Simulation summary

Formula, System, Method, Remark, Result
"amorphous Si3N4 with 4.3 NH2 and 4.3 NH per nm², carrying the product of N-H* + Ru(EtCp)(NC4H4) → N-Ru(EtCp)* + pyrrole", "H2 adsorbed, cell footprint 1.16 nm², gas pressure set to 10 Pa", transition-state theory on rev-vdW-DF2//r2SCAN+rVV10, not checked against measurements; one patch of a glass that a learned potential made; the precursor's own reaction is doubtful; the slab has a lower form, "log10 of the equilibrium fractional coverage by the intact molecule, ignoring reactions (250 °C) -7.6"
Si(100)(2×1) saturated with one OH/H pair per dimer (all OH on one side of the row), "(cyclopentadienyl)tris(dimethylamido)hafnium adsorbed, cell footprint 1.18 nm², gas pressure set to 10 Pa", transition-state theory on HSE06-D3(BJ)//r2SCAN+rVV10, not checked against measurements, "log10 of the equilibrium fractional coverage by the intact molecule, ignoring reactions (250 °C) -7.4"
bare Si-Co-Si-terminated CoSi2(111) surface, "MoO2Cl2 adsorbed on a full inhibitor layer of butanethiol (bound by BuSH → C4H9S* + H*; 3.6 per nm²), less one molecule per cell,, cell footprint 1.10 nm², gas pressure set to 10 Pa", transition-state theory on optB88-vdW//r2SCAN+rVV10, not checked against measurements; with estimated vibrations, "log10 of the equilibrium fractional coverage by the intact molecule, ignoring reactions (400 °C) -0.2"
clean tungsten (110) surface, "MoCl5 adsorbed on a full inhibitor layer of imidazole (bound by imidazole → C3H3N2* + ½ H2; 6.1 per nm²), less one molecule per cell,, cell footprint 1.48 nm², gas pressure set to 10 Pa", transition-state theory on rev-vdW-DF2//r2SCAN+rVV10, "not checked against measurements; each molecule is taken to wait as the bound ion; the adsorbed precursor is ionized, so this holds only at about one per cell; the inhibitors move aside, over an unknown barrier; with estimated vibrations", "log10 of the equilibrium fractional coverage by the intact molecule, ignoring reactions (400 °C) 0.0"
"hydroxylated monoclinic ZrO2(-111), with 4.5 bridging OH per nm²", "tetrakis(dimethylamido)zirconium adsorbed on a full inhibitor layer of aniline (bound by aniline + OH* → C6H6N* + H2O; 2.3 per nm²), less one molecule per cell,, 1.33 nm² cell, gas at 10 Pa", transition-state theory on r2SCAN+rVV10, not checked against measurements; with estimated vibrations, "log10 of the equilibrium fractional coverage by the intact molecule, ignoring reactions (250 °C) -1.3"
clean copper (111) surface, "bis(ethylcyclopentadienyl)ruthenium adsorbed on a full inhibitor layer of butyltrihydroxysilane (bound by Si(nBu)(OH)3 → SiC4H11O3* + ½ H2; 5.4 per nm²), less one molecule per cell,, cell footprint 1.48 nm², gas pressure set to 10 Pa", transition-state theory on r2SCAN+rVV10, not checked against measurements; the reference layer relaxed to a lower form; with estimated vibrations, "log10 of the equilibrium fractional coverage by the intact molecule, ignoring reactions (250 °C) -9.8"
"methylated amorphous SiO2 (a model of SiOCH), with 2.8 Si-CH3 and 1.4 OH per nm²", "(1,3-cyclohexadiene)(methylcyclopentadienyl)iridium adsorbed, 1.45 nm² cell, gas at 10 Pa", transition-state theory on optB88-vdW//r2SCAN+rVV10, not checked against measurements; one patch of a glass that a learned potential made; the slab may have a lower form, "log10 of the equilibrium fractional coverage by the intact molecule, ignoring reactions (250 °C) -5.5"
amorphous Al2O3 with 7.2 OH per nm², "MoCl5 adsorbed on a full inhibitor layer of octylphosphonic acid (bound by OctPO3H2 → OctPO3H2*; 4.5 per nm²), 1.11 nm² cell, gas at 10 Pa", transition-state theory on HSE06-D3(BJ)//r2SCAN+rVV10, not checked against measurements; one patch of a glass that a learned potential made; the reference layer relaxed to a lower form; the slab has a lower form; with estimated vibrations, "log10 of the equilibrium fractional coverage by the intact molecule, ignoring reactions (400 °C) -9.7"
amorphous HfO2 with 6.7×10¹⁴ OH/cm², "trimethylgallium adsorbed on a full inhibitor layer of butanethiol (bound by BuSH + OH* → C4H9S* + H2O; 3.3 per nm²), less one molecule per cell,, cell footprint 1.19 nm², gas pressure set to 10 Pa", transition-state theory on rev-vdW-DF2//r2SCAN+rVV10, not checked against measurements; one patch of a glass that a learned potential made; with estimated vibrations, "log10 of the equilibrium fractional coverage by the intact molecule, ignoring reactions (250 °C) -7.1"
clean ruthenium (0001) surface, "(cyclopentadienyl)tris(dimethylamido)hafnium adsorbed on a full inhibitor layer of octylphosphonic acid (bound by OctPO3H2 → PC8H18O3* + ½ H2; 5.7 per nm²), less one molecule per cell,, cell footprint 1.57 nm², gas pressure set to 10 Pa", transition-state theory on r2SCAN+rVV10, not checked against measurements; the reference layer relaxed to a lower form; with estimated vibrations, "log10 of the equilibrium fractional coverage by the intact molecule, ignoring reactions (250 °C) -9.0"
wurtzite CoO(0001) with 5.7 bridging OH per nm² (a model of cobalt's native oxide), "tricarbonyl(trimethylenemethane)ruthenium adsorbed on a full inhibitor layer of ethanol (bound by EtOH + OH* → C2H5O* + H2O; 5.7 per nm²), 1.40 nm² cell, gas at 10 Pa", transition-state theory on rev-vdW-DF2//r2SCAN+rVV10, not checked against measurements; this method nearly closes the oxide's gap; with estimated vibrations, "log10 of the equilibrium fractional coverage by the intact molecule, ignoring reactions (250 °C) -11.5"
disordered RuO2 adlayer on Ru(0001) with surface OH coverage of 3.8 per nm² (model of native RuOx on Ru), "bis(ethylcyclopentadienyl)ruthenium adsorbed on a full inhibitor layer of butanethiol (bound by BuSH + OH* → C4H9S* + H2O; 3.8 per nm²), less one molecule per cell,, cell footprint 1.57 nm², gas pressure set to 10 Pa", transition-state theory on rev-vdW-DF2//r2SCAN+rVV10, not checked against measurements; its electronic state is in doubt; one patch of a glass that a learned potential made; the reference layer relaxed to a lower form; with estimated vibrations, "log10 of the equilibrium fractional coverage by the intact molecule, ignoring reactions (250 °C) -7.3"
"Cu2O(100) with 5.6 bridging OH per nm² (a model of copper's native oxide), carrying the product of O-H* + CoCp2 → O-Co(C5H5)* + CpH", "H2 adsorbed, cell footprint 1.43 nm², gas pressure set to 10 Pa", transition-state theory on HSE06-D3(BJ)//r2SCAN+rVV10, not checked against measurements; a bond of the adsorbed molecule is much longer than in the gas; the precursor's own reaction is doubtful, "log10 of the equilibrium fractional coverage by the intact molecule, ignoring reactions (250 °C) -15.3"
"amorphous Si2N2O (1.7 NH2/nm², 3.4 OH/nm², 3.4 NH/nm²)", "MoCl5 adsorbed, cell footprint 1.18 nm², gas pressure set to 10 Pa", transition-state theory on optB88-vdW//r2SCAN+rVV10, not checked against measurements; includes a surface proton's move; one patch of a glass that a learned potential made; the slab has a lower form, "log10 of the equilibrium fractional coverage by the intact molecule, ignoring reactions (250 °C) -1.4"
amorphous Ta2O5 with 4.7×10¹⁴ OH/cm², "H2 adsorbed on a full inhibitor layer of ethanol (bound by EtOH + OH* → C2H5O* + H2O; 4.7 per nm²), cell footprint 1.27 nm², gas pressure set to 10 Pa", transition-state theory on ωB97M-V//r2SCAN+rVV10, r2SCAN+rVV10 missed its lab check on layers' densities and losses; one patch of a glass that a learned potential made; the slab has a lower form, "log10 of the equilibrium fractional coverage by the intact molecule, ignoring reactions (250 °C) -7.3"
clean (100) surface of TiN, "H2 adsorbed on a full inhibitor layer of ethanethiol (bound by EtSH → C2H5S* + ½ H2; 5.0 per nm²), cell footprint 1.78 nm², gas pressure set to 10 Pa", transition-state theory on optB88-vdW//r2SCAN+rVV10, r2SCAN+rVV10 missed its lab check on layers' densities and losses, "log10 of the equilibrium fractional coverage by the intact molecule, ignoring reactions (250 °C) -10.5"